GaSb under +1.6% strain by golden rule with model ε(q) on k·p from HSE with spin-orbit coupling, exact exchange interpolated by composition -> common logarithm of the Auger coefficient for the direct ehh process -28.59 cm⁶/s